Simulation summary

coincidence interface of Rh(111) with Ta-terminated WC-type TaN(0001), near-coincidence 16:13 cell, rotated through 13.9°, TaN layer under 1.5% and 1.5% in-plane strain by PBEsol (remark: not checked against measurements; an idealized interface) -> work of separation for cohesive failure in the Rh, leaving its interfacial layer bonded to the other side 3.85 J/m2